Calculated properties

We ran r2SCAN+rVV10 on monoclinic NbI3Br [P2_1/c] and found that its heat of formation is -0.7 eV atom⁻¹.

We ran r2SCAN+U+rVV10 on monoclinic Na2Mn5Cl12 [C2/m] (remark: the magnetic order is undecided) and found that its magnetization M is 0.0 μ_B/atom.

We ran r2SCAN+U+rVV10 on monoclinic Pd3Mo2Cl12 [P2/m] and found that its V/N is 22 Å³/atom.

When tetragonal spinel CaMn2O4 is calculated with r2SCAN+U, the density is 4.09 g cm⁻³. In experiments on CaMn2O4 (marokite, Pbcm), the density is 4.63 g/cm³ (single crystal, X-ray density).